Simulation summary

Within DFT-PBEsol, Mg3Au6In (No. 11) is found to have a B0 of 108 GPa.
Hf2Zr2O (No. 123) was studied in DFT (LDA), where its B0 equals 153 GPa.